At the r2SCAN meta-GGA level, KIn2 (Imma) shows a formation enthalpy of -0.27 eV atom⁻¹.
According to r2SCAN meta-GGA, LiBH3 (C2/m) has a formation enthalpy of -0.37 eV atom⁻¹.